Simulation summary

double N substitution at adjacent upper and lower Se sites of an isolated 2H-MoSe2 monolayer by rev-vdW-DF2 => charge state with the lowest formation energy at midgap E_F 0.00 e
Sn adatom on free-standing monolayer InSe by r²SCAN+rVV10 (remark: a further charge may be stable) => charge state with the lowest formation energy at midgap E_F 1 e
single Mo-for-W substitution in a freestanding 2H-WSe2 monolayer strained in plane to ε_xx = ε_yy = −2% by r²SCAN+rVV10 => charge state with the lowest formation energy at midgap E_F 0.00 e
Cl_ad on the S-terminated surface of free-standing monolayer MoSSe (Janus 2H) by r²SCAN+rVV10 => charge state with the lowest formation energy at midgap E_F 0.00 e
an adatom of Sn on free-standing monolayer phosphorene by rev-vdW-DF2 => charge state with the lowest formation energy at midgap E_F 0.00 e
Al replacing one Ge atom in isolated 1L puckered GeSe by DFT-HSE06 => charge state with the lowest formation energy at midgap E_F 0.00 e, highest stable charge state 1 e, most negative stable charge state -1 e
CH on Se's site in free-standing monolayer PdSe2 (pentagonal) by dielectric-dependent range-separated hybrid r²SCAN => charge state with the lowest formation energy at midgap E_F -1 e, highest stable charge state 1 e, most negative stable charge state -1 e